Simulation summary

Within r2SCAN meta-GGA, B at the Σ5 (001) twist GB in fcc Rh (one solute per 0.72 nm² of boundary area) (remark: not checked against measurements) is found to have an E(solute at its most stable site on either fracture surface) − E(solute on an interstitial site in bulk Rh) of -1.26 eV.